Relaxed structures from a DFT study of InMe3 adsorbed on Ge(111), with one Cl on each top Ge atom

They can include metastable forms and reference structures, such as a clean host or a free molecule. Learned potentials proposed many of the starting structures, and made any amorphous part.

A slab (C3Cl9Ge54H18In), relaxed in r2SCAN+rVV10 with the first 27 atoms held:
85
Lattice="11.9997 0 0 -5.9999 10.3921 0 0 0 32" pbc="T T F"
H 0 0 5
H 4 0 5
H 8 0 5
H -2 3.464 5
H 2 3.464 5
H 6 3.464 5
H -4 6.928 5
H 0 6.928 5
H 4 6.928 5
Ge 0 0 6.541
Ge 4 0 6.541
Ge 8 0 6.541
Ge -2 3.464 6.541
Ge 2 3.464 6.541
Ge 6 3.464 6.541
Ge -4 6.928 6.541
Ge 0 6.928 6.541
Ge 4 6.928 6.541
Ge 0 2.309 7.357
Ge 4 2.309 7.357
Ge 8 2.309 7.357
Ge -2 5.773 7.357
Ge 2 5.773 7.357
Ge 6 5.773 7.357
Ge -4 9.237 7.357
Ge 0 9.237 7.357
Ge 4 9.237 7.357
Ge 0.003 2.307 9.794
Ge 4.003 2.306 9.794
Ge 8.003 2.306 9.793
Ge -1.995 5.772 9.793
Ge 2.002 5.772 9.793
Ge 6.003 5.771 9.792
Ge -3.995 9.236 9.794
Ge 0.004 9.236 9.794
Ge 4.002 9.236 9.793
Ge 2.004 1.152 10.618
Ge 6.005 1.151 10.617
Ge 10.005 1.152 10.618
Ge 0.005 4.615 10.618
Ge 4.004 4.615 10.609
Ge 8.006 4.615 10.608
Ge -1.994 8.08 10.617
Ge 2.005 8.08 10.617
Ge 6.005 8.081 10.608
Ge 6.007 1.149 13.067
Ge 2.005 1.151 13.068
Ge 10.008 1.151 13.068
Ge 0.007 4.614 13.068
Ge 4.003 4.612 13.055
Ge 8.01 4.613 13.054
Ge -1.991 8.08 13.067
Ge 2.005 8.08 13.067
Ge 6.006 8.082 13.054
Ge -1.992 3.46 13.846
Ge 2.009 3.46 13.848
Ge 6.008 3.464 13.828
Ge -3.995 6.922 13.826
Ge 0.009 6.921 13.846
Ge 4.012 6.921 13.829
Ge -5.992 10.386 13.847
Ge -1.993 10.389 13.846
Ge 2.01 10.388 13.847
Cl 2.038 3.469 16
Cl 6.013 3.48 15.988
Cl 9.991 3.47 15.999
Cl 0.014 6.918 16.001
Cl 4.033 6.91 15.989
Cl 7.991 6.911 15.986
Cl -1.99 10.387 16.001
Cl 2.015 10.387 16.001
Cl 6.01 10.358 15.999
H 3.335 5.167 18.428
H 8.71 5.236 18.415
H 6.849 8.352 18.406
H 4.241 3.641 18.48
H 7.841 3.688 18.459
H 5.076 8.332 18.493
In 6.015 5.743 18.797
C 4.149 4.634 18.92
C 7.91 4.681 18.905
C 5.99 7.915 18.915
H 3.888 4.516 19.975
H 8.177 4.561 19.958
H 6.04 8.202 19.968

A slab (C3Cl9Ge54H18In), relaxed in r2SCAN+rVV10 with the first 27 atoms held:
85
Lattice="11.9997 0 0 -5.9999 10.3921 0 0 0 32" pbc="T T F"
H 0 0 5
H 4 0 5
H 8 0 5
H -2 3.464 5
H 2 3.464 5
H 6 3.464 5
H -4 6.928 5
H 0 6.928 5
H 4 6.928 5
Ge 0 0 6.541
Ge 4 0 6.541
Ge 8 0 6.541
Ge -2 3.464 6.541
Ge 2 3.464 6.541
Ge 6 3.464 6.541
Ge -4 6.928 6.541
Ge 0 6.928 6.541
Ge 4 6.928 6.541
Ge 0 2.309 7.357
Ge 4 2.309 7.357
Ge 8 2.309 7.357
Ge -2 5.773 7.357
Ge 2 5.773 7.357
Ge 6 5.773 7.357
Ge -4 9.237 7.357
Ge 0 9.237 7.357
Ge 4 9.237 7.357
Ge 0.003 2.307 9.794
Ge 4.002 2.306 9.793
Ge 8.003 2.305 9.793
Ge -1.996 5.772 9.793
Ge 2.001 5.772 9.793
Ge 6.002 5.771 9.791
Ge -3.996 9.236 9.793
Ge 0.002 9.235 9.794
Ge 4.001 9.236 9.793
Ge 2.004 1.152 10.617
Ge 6.004 1.151 10.616
Ge 10.004 1.152 10.617
Ge 0.004 4.615 10.617
Ge 4.003 4.615 10.608
Ge 8.005 4.615 10.608
Ge -1.995 8.08 10.616
Ge 2.004 8.08 10.616
Ge 6.004 8.08 10.608
Ge 6.005 1.149 13.066
Ge 2.004 1.151 13.067
Ge 10.006 1.151 13.067
Ge 0.005 4.614 13.067
Ge 4.001 4.613 13.053
Ge 8.008 4.613 13.054
Ge -1.993 8.08 13.066
Ge 2.004 8.08 13.066
Ge 6.005 8.083 13.054
Ge -1.994 3.46 13.846
Ge 2.007 3.46 13.846
Ge 6.006 3.463 13.826
Ge -3.997 6.921 13.827
Ge 0.007 6.921 13.846
Ge 4.01 6.921 13.827
Ge -5.993 10.386 13.846
Ge -1.995 10.389 13.846
Ge 2.008 10.388 13.846
Cl 2.033 3.469 15.998
Cl 6.009 3.48 15.986
Cl 9.987 3.47 15.999
Cl 0.012 6.918 16
Cl 4.031 6.911 15.987
Cl 7.99 6.908 15.987
Cl -1.992 10.386 16
Cl 2.014 10.386 16
Cl 6.009 10.357 15.999
H 4.182 3.665 18.449
H 3.289 5.199 18.424
H 8.67 5.222 18.438
H 6.834 8.347 18.412
H 7.789 3.681 18.458
H 5.06 8.341 18.488
In 5.975 5.745 18.796
C 4.099 4.651 18.905
C 7.861 4.668 18.914
C 5.968 7.916 18.915
H 3.839 4.517 19.958
H 8.116 4.536 19.969
H 6.013 8.203 19.969

A slab (C3Cl9Ge54H18In), relaxed in r2SCAN+rVV10 with the first 27 atoms held:
85
Lattice="11.9997 0 0 -5.9999 10.3921 0 0 0 32" pbc="T T F"
H 0 0 5
H 4 0 5
H 8 0 5
H -2 3.464 5
H 2 3.464 5
H 6 3.464 5
H -4 6.928 5
H 0 6.928 5
H 4 6.928 5
Ge 0 0 6.541
Ge 4 0 6.541
Ge 8 0 6.541
Ge -2 3.464 6.541
Ge 2 3.464 6.541
Ge 6 3.464 6.541
Ge -4 6.928 6.541
Ge 0 6.928 6.541
Ge 4 6.928 6.541
Ge 0 2.309 7.357
Ge 4 2.309 7.357
Ge 8 2.309 7.357
Ge -2 5.773 7.357
Ge 2 5.773 7.357
Ge 6 5.773 7.357
Ge -4 9.237 7.357
Ge 0 9.237 7.357
Ge 4 9.237 7.357
Ge 0.003 2.307 9.793
Ge 4.002 2.307 9.793
Ge 8.003 2.305 9.792
Ge -1.995 5.772 9.792
Ge 2.003 5.772 9.794
Ge 6.001 5.772 9.792
Ge -3.997 9.236 9.793
Ge 0.004 9.235 9.794
Ge 4.001 9.235 9.794
Ge 2.004 1.151 10.616
Ge 6.004 1.151 10.613
Ge 10.005 1.151 10.614
Ge 0.005 4.615 10.614
Ge 4.003 4.615 10.614
Ge 8.004 4.615 10.603
Ge -1.995 8.08 10.614
Ge 2.004 8.079 10.621
Ge 6.003 8.081 10.613
Ge 8.005 4.615 13.047
Ge 6.007 1.148 13.061
Ge 10.004 1.148 13.062
Ge 2.006 1.151 13.065
Ge 0.007 4.616 13.062
Ge 4.004 4.617 13.062
Ge -1.992 8.079 13.062
Ge 2.005 8.078 13.072
Ge 6.002 8.08 13.061
Ge -1.996 3.46 13.827
Ge 2.007 3.459 13.843
Ge 6.009 3.46 13.826
Ge -3.993 6.922 13.825
Ge 0.006 6.922 13.848
Ge 4.008 6.922 13.848
Ge -5.993 10.387 13.842
Ge -1.992 10.387 13.842
Ge 2.007 10.388 13.847
Cl 8.009 0.017 16
Cl 2.012 3.461 15.997
Cl 6.033 3.468 15.986
Cl 9.989 3.472 15.987
Cl -0.011 6.907 16
Cl 4.035 6.907 16
Cl 8.008 6.896 15.984
Cl -5.994 10.382 15.997
Cl -1.983 10.382 15.997
H 8.856 1.957 18.416
H -2.169 6.574 18.37
H 6.193 6.619 18.406
H 7.081 1.964 18.454
H -1.293 5.039 18.538
H 5.293 5.091 18.486
In 7.991 4.554 18.802
C 7.98 2.383 18.905
C -2.123 5.633 18.919
C 6.12 5.657 18.914
H 8.002 2.087 19.957
H 5.894 5.848 19.966
H -1.923 5.866 19.968

A slab (C3Cl9Ge54H18In), relaxed in r2SCAN+rVV10 with the first 27 atoms held:
85
Lattice="11.9997 0 0 -5.9999 10.3921 0 0 0 32" pbc="T T F"
H 0 0 5
H 4 0 5
H 8 0 5
H -2 3.464 5
H 2 3.464 5
H 6 3.464 5
H -4 6.928 5
H 0 6.928 5
H 4 6.928 5
Ge 0 0 6.541
Ge 4 0 6.541
Ge 8 0 6.541
Ge -2 3.464 6.541
Ge 2 3.464 6.541
Ge 6 3.464 6.541
Ge -4 6.928 6.541
Ge 0 6.928 6.541
Ge 4 6.928 6.541
Ge 0 2.309 7.357
Ge 4 2.309 7.357
Ge 8 2.309 7.357
Ge -2 5.773 7.357
Ge 2 5.773 7.357
Ge 6 5.773 7.357
Ge -4 9.237 7.357
Ge 0 9.237 7.357
Ge 4 9.237 7.357
Ge 0.004 2.307 9.794
Ge 4.003 2.308 9.793
Ge 8.003 2.309 9.793
Ge -1.996 5.772 9.794
Ge 2.003 5.77 9.793
Ge 6.004 5.772 9.793
Ge -3.997 9.238 9.794
Ge 0.002 9.237 9.793
Ge 4.005 9.237 9.793
Ge 2.006 1.154 10.618
Ge 6.005 1.154 10.614
Ge 10.005 1.153 10.614
Ge 0.005 4.615 10.615
Ge 4.006 4.617 10.614
Ge 8.005 4.617 10.616
Ge -1.996 8.081 10.614
Ge 2.005 8.081 10.606
Ge 6.005 8.081 10.614
Ge 2.009 1.154 13.068
Ge 6.005 1.154 13.062
Ge 10.01 1.152 13.063
Ge 0.008 4.613 13.063
Ge 4.007 4.616 13.063
Ge 8.007 4.616 13.066
Ge -1.995 8.083 13.063
Ge 2.006 8.08 13.051
Ge 6.008 8.083 13.063
Ge -1.991 3.46 13.844
Ge 2.01 3.463 13.848
Ge 6.008 3.462 13.843
Ge -3.992 6.925 13.843
Ge 0.009 6.925 13.829
Ge 4.006 6.928 13.831
Ge -5.989 10.39 13.843
Ge -1.99 10.39 13.847
Ge 2.008 10.386 13.83
Cl -1.985 3.452 15.998
Cl 2.021 3.482 16.001
Cl 6.009 3.46 15.998
Cl -3.989 6.927 15.998
Cl 0.031 6.929 15.988
Cl 3.99 6.934 15.992
Cl -1.971 10.386 16
Cl 2.001 10.366 15.991
Cl 6 10.381 15.995
H -0.364 8.912 18.2
H 1.494 5.637 18.273
H 4.922 8.779 18.443
H 4.016 10.307 18.395
H 3.22 5.655 18.684
In 2.237 8.24 18.819
H 0.471 10.376 18.755
C 2.244 6.069 18.936
C 0.345 9.307 18.928
C 4.107 9.343 18.897
H -0.084 9.165 19.924
H 4.362 9.529 19.943
H 1.997 5.773 19.959

The free adsorbate (C3H9In), relaxed in r2SCAN+rVV10:
13
C3H9In
In -0.001 -0.002 -0.012
C 1.887 -1.069 0.003
H 2.037 -1.527 0.983
H 2.729 -0.407 -0.199
H 1.879 -1.871 -0.736
C -1.872 -1.1 -0.029
H -1.716 -2.172 -0.146
H -2.51 -0.745 -0.84
H -2.407 -0.927 0.906
C -0.017 2.167 0.013
H 0.473 2.53 0.918
H 0.545 2.553 -0.839
H -1.028 2.569 -0.022
